| Crystal | Symmetry | Case | Method | Computed smallest direct gap [eV] | experiment |
|---|---|---|---|---|---|
| TeSe | P3221 | +1.6% biaxial strain in the (0001) plane | PBE+D3(BJ) | 0.279 | unstrained Se0.5Te0.5 (alloy, P3121): optical gap 0.75 eV (approximate, nominal composition, optical absorption) |
| RbGeBr2I | P4/mmm | at 2 GPa | HSE06 | 0.338 | - |
| WO3 | P-421m | +1.5% uniaxial strain along [110], other dimensions held | PBEsol | 1.327 | unstrained WO3 (P21/c): smallest direct gap 3.5 eV (direct optical gap, photoelectrochemical) |
| SiGe2N4 | P21/m | - | rSCAN | 3.462 | - |